DFT results

## isolated Rh atom dissolved in low-density a-SiO₂, q = 0, mean over supercells
r²SCAN results
remark: the glass is a bond-switching model
atoms-in-molecules charge of Rh at the migration TS: 0.05 e
total magnetisation at the diffusion saddle point: 1 Bohr magnetons
nearest-neighbor distance of Rh at the transition state of migration: 2.33 Å
elastic strain energy of the glass network at the migration transition state: 1.05 eV

## clean Rh(111), surface Rh atom (bonded to 9 Rh, and to C of the adsorbate; 0.1 Å above the adsorbate-free surface's top heavy atom; one of 2 alike) beside intact adsorbed HfCp(NMe2)3, 1.01 nm⁻² coverage
r2SCAN on r2SCAN+rVV10 geometries results
remark: partly dissociated, with a bond stretched by over 18%
ground-state Bader charge of Rh: 0.01 e
q_Bader(Rh) with the core hole (hole charge included): -0.10 e
highest minus lowest initial-state Rh 3d5/2 core-level shift (CLS) among like atoms: 0.20 eV